Calculated properties

HSE predicts that a neutral vacancy on the Ni sublattice (VNi) (site 3 of 3) in Ni5Co6Ir (#65) (36-atom supercell, elemental reference states) (remark: doubtful: it includes the strain energy of another functional's geometry) has a defect formation energy of 0.73 eV.
r²SCAN predicts that a neutral Pd vacancy (site 3 of 5) in ZrTi3Pd12 (P4/mmm) (32-atom cell) has a N(E) within ~0.4 eV of EF of 0.771 states/eV per atom.